DFT results

Crystal & Case & Theory & Shortest nonbonded distance from Cl of the adsorbed species to Se of the substrate surface [Å] \\
\hline
SiMe3Cl adsorbed on a free monolayer of WSe2 & molecularly adsorbed at 0.66 per nm² & r2SCAN+rVV10 & 3.75 \\